Calculated properties

AuPb2Si2 (space group Aea2, #41) / DFT-PBEsol / theoretical bandgap 0.00 eV
SnHf3C2Ge2 (space group Pmm2, #25) / DFT-PBEsol / formation enthalpy 0.16 eV per atom
CdPbPF (space group P-6m2, #187), in the CdHgPF lattice / DFT (LDA) / theoretical bandgap 0.00 eV
Hf3Pt (space group P6_3/mmc, #194), external pressure of 5 GPa / DFT-PBE / electronic density of states near the Fermi level (within about 0.2 eV) 0.976 states/eV per atom